Simulation summary

crystal  symmetry  case  theory  remark  magnetization M [μ_B/atom]
Mn3Fe3PdNi  Cmcm  at 1.5 GPa  r2SCAN  -  2.57
VHf2SeS5  Cm  at 1 GPa  r2SCAN+rVV10  -  0.11
Co4PtCu  P-6  -  HSE06  -  1.38
Pt7Ni5  Pmm2  +2% biaxial strain in the (010) plane, other dimensions held  HSE12  -  0.64
FeCr2SnO6  R3  -  BEEF-vdW  -  0.20
FeCoAl2  I41/amd  -  r2SCAN+rVV10  doubtful  0.21
Ni2CoPb  F-43m  in the Ni2CoSn lattice  LDA  -  0.00
Fe3CoAl4  P4/mmm  at 8 GPa  rMS-RPBEl  -  0.21
Zn4MnSe4Te  I-4  in the Cd4MnSe4Te lattice  r2SCAN+rVV10  -  0.50
Mn4Co2PdNi  Amm2  -  r2SCAN  -  2.29
perovskite KNiF3  -  biaxially strained by +0.75% in the (001) plane  r2SCAN  -  0.00
MnIr2Ge  Fm-3m  in the ZnIr2Ge lattice  PBEsol  -  1.24